- TaNaO3 (No. 161): DFT (PBEsol) crystallographic density Dx 7.058 g/cm3, mean nearest-neighbor separation 2.039 Å, lattice constant a 5.492 Å, lattice parameter c 13.61 Å, average distance from the Na site to its 6 nearest neighbors 2.537 Å; vs lab value: TaNaO3 (perovskite type, Pnma): density 7.119 g/cm³ (X-ray cell volume)